When a sheet of WMoS4 in C2/m (1 layer) is calculated with PBE (remark: doubtful: it includes the strain energy of another functional's geometry), the energy of formation is -0.89 eV/atom.